Si(111) covered by 1 ML H (one per top Si atom), etch step (*Si)3SiH + CF2(g) → (*Si)2SiH-CF2-*Si (CF2 inserting into the Si-Si back bond), 1.15 nm² supercell | ωB97M-V//r2SCAN+rVV10 (remark: r2SCAN+rVV10 missed its lab check on barriers) | barrier height measured from the adsorbed state: 0.95 eV | energy of the TS referenced to the separated reactants: 0.82 eV | Eb,rev: 1.96 eV | overall activation energy, taken as the largest climb from any state to a later one: 0.95 eV